Calculated properties

Formula  Space group  System  Theory  Remark  Result
Zr$_{2}$RuGa$_{3}$  P6$_{3}$/mmc  -  GGA-PBEsol  -  DOS near E$_{F}$ (about ±0.4 eV) 0.728 states/eV per atom; Hill-averaged shear modulus G$_{H}$ 82.43 GPa; E$_{Hill}$ 209.7 GPa; elastic tensor component C$_{11}$ 240.8 GPa; elastic tensor component C$_{12}$ 102.0 GPa; elastic tensor component C$_{13}$ 101.6 GPa
Ni$_{5}$As$_{2}$  C2/c  neutral Ni vacancy (V$_{Ni}$) (11-fold site), supercell size: 28 atoms  GGA-PBEsol  -  DOS near E$_{F}$ (about ±0.4 eV) 0.664 states/eV per atom
PdNi$_{3}$B$_{2}$  Fmm2  -  HSE  -  DOS near E$_{F}$ (about ±0.4 eV) 0.320 states/eV per atom
Zr3PtNiAuZn3  P3  -  r²SCAN  -  DOS near E$_{F}$ (about ±0.4 eV) 0.564 states/eV per atom
VNbO$_{4}$  C2/c  -  GGA-PBEsol  -  DOS near E$_{F}$ (about ±0.4 eV) 0.482 states/eV per atom; spin polarisation near the Fermi level 66.68 %; highest spin magnetic moment among all atomic sites 1.302 μB
Ca3Pd2In3Ge  P31m  -  r2SCAN+rVV10  -  DOS near E$_{F}$ (about ±0.4 eV) 0.383 states/eV per atom
L21 FeCo$_{2}$Ga  -  Ti-on-Ga substitution (Ti$_{Ga}$), site fraction 1/8  r²SCAN  doubtful  DOS near E$_{F}$ (about ±0.4 eV) 0.403 states/eV per atom; spin polarisation near the Fermi level -7.49 %; M$_{tot}$ per cell 41.39 μB; highest spin magnetic moment among all atomic sites 3.023 μB
Sc$_{2}$Rh$_{4}$ZnCd  P4/mmm  -  r²SCAN  -  DOS near E$_{F}$ (about ±0.4 eV) 0.466 states/eV per atom